Computed values

OH-terminated amorphous HfO₂ (6.7 OH nm⁻²), ZrCl4 adsorbed on a full inhibitor layer of aniline (bound by aniline + OH* → C6H6N* + H2O; 4.2 per nm²), less one molecule per cell,, 1.19 nm² cell
functional: transition-state theory on rev-vdW-DF2//r²SCAN+rVV10
remark: not checked against measurements; one patch of a glass that a learned potential made; with estimated vibrations
molecular desorption activation energy from the local Arrhenius slope at 250 °C: 1.29 eV
log10 k_des (k_des in s⁻¹) for desorption of the intact molecule at 150 °C: 2.8
log10 k_des (k_des in s⁻¹) for desorption of the intact molecule at 250 °C: 5.7
log10 k_des (k_des in s⁻¹) for desorption of the intact molecule at 350 °C: 7.7

TiN(111) with NH adsorbed at full coverage in the would-be N positions of the next layer, reaction N-H* + RuCp2 → N-Ru(C5H5)* + CpH (RuCp2 = bis(cyclopentadienyl)ruthenium), 0.93 nm² cell
functional: r²SCAN+rVV10
remark: this method missed its lab check on barriers
ΔE‡ (from the adsorbed state): 3.16 eV
ΔE_TS (vs. separated reactants): 2.50 eV

amorphous SiO2 with 4.1 OH per nm², reaction O-H* + Y(MeCp)3 → O-Y(MeCp)2* + MeCpH (Y(MeCp)3 = tris(methylcyclopentadienyl)yttrium) at a full inhibitor layer of (dimethylamino)trimethylsilane (bound by SiMe3(NMe2) + H* → SiC3H9* + C2H7N; 2.8 per nm²), 1.45 nm² cell
functional: optB88-vdW//r²SCAN+rVV10
remark: not checked against measurements; a product has no bond to the surface, and might desorb; a spectator ligand has slipped on or left its metal; one patch of a glass that a learned potential made; other bonds change too; the slab has a lower form
reaction energy to the adsorbed products, relative to the separated reactants: 1.48 eV
reaction energy to the fully separated products, referenced to the separated reactants: 2.04 eV

W(110) with a (2×1) overlayer of 0.5 ML O in threefold hollow sites, tricarbonyl(trimethylenemethane)ruthenium adsorbed, 1.13 nm² cell
functional: r²SCAN+rVV10
remark: a bond of the adsorbed molecule is much longer than in the gas; a lower, reacted state exists
shift in the slab cell's dipole moment caused by adsorption (positive end towards vacuum counted as positive): 0.19 e Å
adsorption-induced work function change: -0.33 eV
adsorption-energy ZPE correction: -0.02 eV
ΔS_ads^harm at 250 °C, 1 bar: -221 J/(mol K)